1. hydroxylated monoclinic HfO2(-111) surface (2.3 terminal OH/nm², 2.3 bridging OH/nm²), surface Hf atom (bonded to 7 O; 1.5 Å below the adsorbate-free surface's top heavy atom) beside intact adsorbed Ti(OMe)4, surface coverage 0.76 nm⁻²: PBEsol ΔSCF on r2SCAN+rVV10 geometries (remark: its lab check passed, but had no case like this; a bond of the surface opens; less sure for a transition metal in a compound) Hf 4f7/2 relative binding energy (substrate line set to zero) -0.13 eV
2. an extra F atom in amorphous W64B20N16, in one cell, at the highest saddle of the easiest endless path, with nearby atoms B 1.95, W 2.01, W 2.10 Å away: r²SCAN (remark: a learned potential made the glass) QTAIM charge on F -0.80 e, approximate partial molar volume of fluorine (per atom) 9.8 Å³, greatest distance moved by a host atom (one of the tungsten atoms) 0.68 angstrom
3. α-cristobalite SiO2(101) with 4.9 single silanols per nm², reaction O-Ti(C5Me5)(OMe)2* + O3 → O-Ti(OMe)2(C5Me5O3)* (oxidant's insertion; following O-H* + Ti(C5Me5)(OMe)3 → O-Ti(C5Me5)(OMe)2* + MeOH; the grafted Ti is bonded to one O of the surface), 1.63 nm² cell: HSE06-D3(BJ)//r2SCAN+rVV10 (remark: not checked against measurements; its electronic state is in doubt) reactant adsorption energy (negative if bound) -0.13 eV
4. β-Si3N4(0001) with 6.0 NH2/nm² and 6.0 NH/nm², band of the Si-N stretch of NH2 bonded to Si (2 modes per cell) at the reacting site before the step N-H* + SiMe3Cl → N-SiMe2Cl* + CH4, 1.5 nm² per periodic cell: r2SCAN+rVV10 (remark: such values missed their lab check in r2SCAN+rVV10) ν̃_harm of the band's lowest-wavenumber component 834 cm-1, max. harmonic freq. in the band 842 cm-1, harmonic frequency (E ⊥ surface) 842 cm-1, IR frequency in the harmonic approximation, with the E-field along the surface 836 cm-1
5. single W adatom at a densely packed step edge of Ta(110): RPBE (remark: the same calculation in r2SCAN+rVV10 missed its lab check on barriers) diffusion barrier for hops on the terrace above the step 0.717 eV, migration barrier along the step bottom, by hopping 0.663 eV, Ea for step descent by hopping (initial state at the upper step edge) 2.334 eV, Schwoebel barrier for hopping over the step edge (descent saddle less terrace saddle) 1.502 eV, exchange barrier for interlayer transport down the step, measured from the upper-edge site 0.336 eV, Ehrlich-Schwoebel (ES) barrier, exchange mechanism, as descent saddle minus terrace saddle -0.496 eV
6. Nb in place of one Ti atom 4.0 Å below the Al-terminated Al3Ti(110) surface: rev-vdW-DF2 (remark: this method missed its lab check on pure metals) formation energy of substitutional Nb on the Ti site (referenced to the elemental solids) -0.06 eV
7. HfO4Zr in #2, Pd in an interstitial position, ordered alloy, chemical potentials referenced to the elemental phases: HSE (remark: a lower state may be missing; a hybrid suits this metal reservoir poorly; not checked against measurements) defect formation energy at the valence band maximum (q = -2) 13.72 eV
8. non-polar orthorhombic (Pbcn) HfO2 with Gd on 6.25% of the cation sites and F on 3.12% of the anion sites, stress-free, one quasi-random Hf30Gd2O62F2 cell: GGA-PBEsol (remark: not checked against measurements) shortest pseudocubic lattice parameter 4.948 angstrom, middle pseudocubic lattice parameter 5.214 angstrom, longest pseudocubic lattice constant 5.703 angstrom
9. Cl/Al(110) at a coverage of 1.1 atoms/nm², recoil ejection of AlCl from the surface, kick along the outward normal to the group fragment of 1 Al and 1 Cl as a whole, which has 7 Al-Al bonds to the surface and whose Al lies 2.15 Å below the highest atom, 0.90 nm² cell at 0 K, one trajectory after a recoil of 2.704 eV: r2SCAN molecular dynamics ΔE_pot at 20.77 fs 0.41 eV, ΔE_pot at 38 fs 0.92 eV, ΔE_pot at 65.19 fs 1.55 eV, ΔE_pot at 92.46 fs 1.91 eV, ΔE_pot at 135.31 fs 2.25 eV, ΔE_pot at 189.85 fs 2.35 eV
10. θ-TaN(0001), with a full layer of NH in the places of the next N, Cl atom (in Cl3H2NTa; bonded to Ta; accepting 2 H bonds from N; one of 3 alike) of the adsorbed product of the step N-TaCl4* + NH2 → N-TaCl3(NH2)* + Cl (earlier: TaCl5 binds at N-H and loses Cl as HCl), coverage 1.12 per nm²: PBEsol ΔSCF on r2SCAN+rVV10 geometries (remark: not checked against measurements; an idealized termination; the slab is probably too thin, so it may be 0.4 eV off; the product may have lower forms) ΔEB(Cl 2p3/2) + Φ(adsorbate-free surface), relative to the average over 5 Cl bonded to Ta in gaseous TaCl5 -4.24 eV
11. fluorinated α-Al2O3(0001), with 10.2 F per nm², reaction Al* + F* + HNMe2(g) → Al(NMe2)* + HF(g) at a top Al atom (originally bonded to 3 F and 3 O), in a rebuilt form of the surface, 1.37 nm² cell: HSE06-D3(BJ)//r2SCAN+rVV10 (remark: not checked against measurements; the surface has many rebuilt forms, and lower ones may exist) reaction energy of the ligand's uptake -0.17 eV
12. tetragonal rutile O2Sn, Tc replacing Sn, charge +2, spin 1/2, about D2h symmetry, nucleus: Tc with 6 O at 1.89 to 1.93 Å, part of the defect and with the most spin: PBEsol on HSE06 geometries (remark: transition-metal guests' couplings missed their lab check; the orbital term is left out, and may be large) A_iso(⁹⁹Tc) -145 MHz, ⁹⁹Tc dipolar hyperfine constant b (A∥ = a + 2b) -123 MHz
13. CH2OH adsorbed on the Rh(211) surface with 1.7 preadsorbed EtCp ligands per nm², slab cell with a surface area of 1.78 nm²: optB88-vdW//rev-vdW-DF2 (remark: the same calculation in rev-vdW-DF2 missed its lab check on clean surfaces; the clean surface's cell may differ in width) ΔE_ads relative to the clean surface (positive = weaker adsorption) 0.06 eV
14. amorphous multicomponent oxide with In, Ga and Zn cations in a mole ratio of 4:1:1, O atom (of a hydroxyl; neighbours In at 2.28 Å (which has 6 O), In at 2.41 Å (6 O), In at 2.48 Å (6 O); H at 0.965 Å; 0.97 Å from the defect) at interstitial H (charge +1; as a hydroxyl; nearest metals In at 2.7 Å, Zn at 2.7 Å, Zn at 2.8 Å, In at 2.8 Å and In at 2.9 Å): r²SCAN (remark: not checked against measurements; a learned potential made the glass; without the cell's charged background, about 0.2 eV higher per unit of positive charge; with the core hole its sign may differ) O 1s binding energy shift without final-state effects, relative to the O average in the defect-free film 0.98 eV, initial-state O 1s core-level binding energy shift relative to the same atom in the defect-free structure 1.48 eV
15. H-terminated Si(111) (one H per surface Si atom), etch step (*Si)GeF3 → *SiF + GeF2(g) (GeF2 leaving), A_cell = 1.15 nm²: r2SCAN+rVV10 Si-F distance at the transition state (a bond that the reaction forms) 2.10 Å, scissile Ge–F bond length in the transition structure 1.91 angstrom, scissile Ge–Si bond length in the transition structure 2.58 angstrom
16. Aurivillius-phase SrBi2Ta2O9 in Cmc21, Mn on Sr's site, with the pure elements as reservoirs: rev-vdW-DF2 with HSE06 band edges (remark: not checked against measurements) midgap formation energy 4.69 eV, stable charge state q at midgap EF 1 e
17. amorphous In-Zn oxide (In:Zn = 1:1), O atom (bonded to 1 In and 3 Zn; 3.08 Å from the defect) at interstitial H (charge -1; as a hydroxyl; nearest metals In at 2.6 Å, Zn at 2.6 Å, In at 2.6 Å, In at 2.9 Å and Zn at 2.9 Å): r²SCAN (remark: not checked against measurements; a learned potential made the glass; metals trap two of the electrons, and in HSE06 such forms are almost never as stable as charge +1; includes a lasting rearrangement of the glass; without the cell's charged background, about 0.2 eV higher per unit of positive charge; with the core hole its sign may differ) O 1s binding energy shift without final-state effects, relative to the O average in the defect-free film 0.15 eV, initial-state O 1s core-level binding energy shift relative to the same atom in the defect-free structure 0.08 eV
18. SiH3 on F-precovered Ru(0001) (11.8 F/nm²), slab cell with a surface area of 1.02 nm²: rev-vdW-DF2 (remark: an adsorbed state may be short-lived) q_Bader(ads) 0.59 e, work function change upon adsorption, ΔΦ -0.14 eV, maximum harmonic vibrational wavenumber of the adsorbate 2218 cm-1
19. hexagonal La2O3(0001) with 11.6 HCl nm⁻² adsorbed on the initially clean surface, 1.20 nm² slab cell: r2SCAN+rVV10 (remark: a rebuilt layer, which a real surface needn't reach) mean Bader charge before the modification, lifted surface O bonded to 1 H of the added atoms -1.40 e, mean Bader charge after the modification, lifted surface O bonded to 1 H of the added atoms -1.30 e, avg. O–La backbond length, pre-modification (only bonds left intact, raised surface O with 1 added H attached) 2.535 angstrom, d_avg of uncleaved oxygen–lanthanum back bonds once the surface is modified (lifted surface O carrying 1 added H) 2.507 angstrom
20. aqueous reaction with reactants HCl and Zr(OH)(OSiH3)3 and products SiH3(OH) and ZrCl(OH)(OSiH3)2, 1 M undissociated species in pure water, implicit solvent only: ωB97M-V/SMD//B3LYP-D4 (remark: checked against only a few measurements) ΔG at 25 °C -19.4 kJ mol⁻¹, electronic energy difference ΔEel (products minus reactants) -25.6 kJ mol⁻¹
21. Ru(cyclo[CH2CHCHCHCHCH]) adsorbed on Ru/Si-terminated CsCl-type RuSi(110) precovered with 14.4 Si per nm², 0.97 nm² cell: rev-vdW-DF2 nearest surface Si distance from adsorbate Ru 2.38 angstrom, max. Ru-C bond length (adsorbate) 2.29 angstrom, largest C-C bond length inside the adsorbate 1.51 angstrom
22. F absorbed interstitially just under the Al-terminated RuAl(100) surface, F adlayer at 9.8 at./nm² (7 at./cell), most weakly held atom buried at its energetically preferred site no more than 2.15 Å down, rest of the layer still on the surface: BEEF-vdW on rescaled rev-vdW-DF2 geometries (remark: the same calculation in rev-vdW-DF2 missed its lab check on pure metals) E_rel with respect to F_ads 2.46 eV
23. monoclinic GaInO4Zn in #10, Sn replacing In adjacent to interstitial O, ordered cation arrangement, at the In site with 6 O nearest neighbours, mean distance 2.19 Å, net magnetization 1 μB in charge state 0 and 0 μB in charge state -1: HSE06 + one-dimensional multiphonon theory (remark: one charge is never the lowest (negative U); it has rearranged away from the named sites; the pair isn't bound at some charges; the carrier changes its orbital on the way; one vibration describes it poorly; such values missed their lab check badly, and real capture can be far faster) σn (direct multiphonon, 300 K, q = 0) 4.7e-21 cm², σn (direct multiphonon, 450 K, q = 0) 1.8e-19 cm², electron capture coefficient Cn at 300 K by direct multiphonon capture, initial charge state 0 1.1e-13 cm³/s, activation energy of the electron capture cross-section near 300 K, charge state 0 0.28 eV
24. amorphous indium-zinc oxide (2:1 In:Zn), In atom (bonded to 6 O; 3.73 Å from the defect) at an O vacancy holding one H (charge -1; as H on metal; the missing O was bonded to 3 In and 1 Zn; nearest metals In at 1.9 Å, In at 2.1 Å, In at 2.6 Å, Zn at 2.7 Å and In at 2.9 Å): r²SCAN (remark: such values missed their lab check, which had only other elements; a learned potential made the glass; it may ionize in a larger cell; metals trap two of the electrons, and in HSE06 such forms are almost never as stable as charge +1) QCC C_Q for In-115 -230 MHz, asymmetry ηQ of the quadrupole coupling tensor 0.84
25. wurtzite GaN, Mn replacing Ga adjacent to Sc replacing Ga, charge +2, spin 1, about Cs symmetry, nucleus: Ga with 4 N at 1.92 to 2.08 Å, 3.19 Å from the atom with the most spin: DD-PBE0 on HSE06 geometries (remark: the isotropic part lacks core polarization) ⁶⁹Ga isotropic hyperfine coupling 22.2 MHz, axial hyperfine coupling constant b of ⁶⁹Ga (with A∥ = a + 2b) 1.90 MHz
26. free-standing (211) slab of antipolar orthorhombic (Pbca) ZrO2 with 5 cation layers, clean surfaces, biaxial strain ε = +3%, indices of the 10.1 × 5.3 × 5.1 Å bulk cell: one-shot HSE06 on r2SCAN+rVV10 orbitals and geometries (remark: not checked against measurements; it may have no barrier to the lower form; only metastable) surface energy (mean of both faces, relative to the equally strained crystal) 1.2 J/m^2, energy above the unstrained bulk P21/c phase 481.0 meV per cation
27. bilayer of MoSiGeN4 (N-Si-N-Mo-N-Ge-N from the bottom) in AbBcBbA BcCaCcB stacking, stacking sequence read from the bottom up, capital letters denote anions: r2SCAN+rVV10 interlayer spacing d (between the facing atomic planes) 2.939 angstrom, in-plane rigid-layer mode frequency 17.0 cm-1, LB mode frequency (rigid-layer approximation) 31.2 cm-1
28. hexagonal B2Nb in #191, vacancy-assisted Ga migration, substitutional on the Nb site, paired with V_Nb: optB86b-vdW on r2SCAN geometries (remark: not checked against measurements; activation energies built on it missed their lab check) Em in the (001) plane 4.53 eV, upper-bound activation energy for migration in three dimensions 8.08 eV, highest saddle-point energy for solute jumps, relative to the most stable solute–vacancy pair 4.53 eV
29. gaseous Pd(PF3)3, name: tris(trifluorophosphine)palladium: G0W0@ωB97X-D3(BJ)//ωB97X-D3(BJ) (remark: not checked against measurements) electron binding energy of occupied level 13, numbered downward from the highest with degenerate levels taken together 39.9 eV
30. amorphous Al2O3 on an amorphous In3GaZn2O8 substrate, O atom (bonded to 2 Al at 1.75 to 1.77 Å and 1 Ga at 2.17 Å; 4.9 Å from the defect's centre; 1.8 Å into the amorphous Al2O3 from the interface) at an O vacancy (charge 0; 2.8 Å into the amorphous In3GaZn2O8 from the interface) in a stack: r2SCAN ΔSCF on HSE06 geometries (remark: atoms' shifts narrowly missed their lab check; one small model of the interface; includes a wider rearrangement of the stack) O 1s binding energy shift relative to the average inside the defect-free amorphous Al2O3 -0.12 eV
31. OH⁻-mediated In–P bond scission in the InP model cluster In(OH)2(H2O)-PH2 in water, no added explicit water, 1 mol L⁻¹ etchant, hydrolytic cleavage path: LC-ωPBE-D3(BJ)/SMD//B3LYP-D4 (remark: this method missed its lab check; includes the metal's uptake of water; the metal may hold too few waters; with so few waters the separated reactants lie too high, so the etchant seems too reactive) ΔGRC relative to isolated reactants (T = 25 °C) -74.6 kJ mol⁻¹, Gibbs free energy change from the isolated reactants to the first transition state, where the indium–oxygen bond forms and the indium–phosphorus bond breaks, at 25 °C 31.1 kJ mol⁻¹, ΔG(INT) vs. separated reactants, bond cleaved and no new non-water ligand on the metal, 25 °C 22.6 kJ mol⁻¹, Gibbs free energy of the product complex relative to the separated reactants at 25 °C -50.7 kJ mol⁻¹
32. amorphous In-Ga-Zn oxide (In:Ga:Zn = 1:2:1), Ga atom (bonded to 4 O; 2.70 Å from the defect) at interstitial H (charge +1; as a hydroxyl; nearest metals Ga at 2.4 Å, Ga at 2.5 Å, In at 2.6 Å, Ga at 2.7 Å and In at 3.0 Å): r²SCAN (remark: such values missed their lab check; a learned potential made the glass) C_Q(⁷¹Ga) -17.1 MHz, asymmetry ηQ of the quadrupole coupling tensor 0.42